Simulation summary

TlICl5 (C2/c) | r2SCAN+rVV10 | states at Fermi level with spin-orbit coupling 0.10 per eV per atom
CaAu3In2 (P6/mmm) | DFT-r2SCAN | states at Fermi level with spin-orbit coupling 0.28 per eV per atom
PuCoGeH2 (Cmcm) | DFT-r2SCAN | states at Fermi level with spin-orbit coupling 0.34 per eV per atom
La2Pt6SnB (R-3m) | DFT-r2SCAN | states at Fermi level with spin-orbit coupling 0.49 per eV per atom
Ca3Ag2Au (Cmmm) | DFT-r2SCAN | states at Fermi level with spin-orbit coupling 0.67 per eV per atom
BiNbSe (C2/m) | DFT-r2SCAN | states at Fermi level with spin-orbit coupling 0.34 per eV per atom
LiPd2Au5 (I4/mmm) | DFT-r2SCAN | states at Fermi level with spin-orbit coupling 0.29 per eV per atom
BaPuPt2As2 (P-3m1) | DFT-r2SCAN | states at Fermi level with spin-orbit coupling 0.53 per eV per atom